Computed values

When ruthenium interfacial diffusion at the coincidence-lattice interface of Mo(110) against Ti-terminated TiN(111) (lattices matched 14:13 by surface cells, in-plane rotation 0.8°, TiN lattice strained to fit by 0.2% and -2.7%) is calculated with r2SCAN (remark: this method missed its lab check; an idealized interface), the ΔE_seg (reference: most stable solute site in bulk Mo, negative = segregation favored) is -0.64 eV.
When the Ru-doped Σ11(113)[11̄0] symmetric tilt grain boundary in bcc Mo (GB solute coverage = 1.01 atoms nm⁻²) is calculated with PBEsol (remark: the same calculation in r2SCAN missed its lab check), the segregation energy at the most stable site, relative to the most stable site in bulk Mo (negative = bound) is -1.01 eV.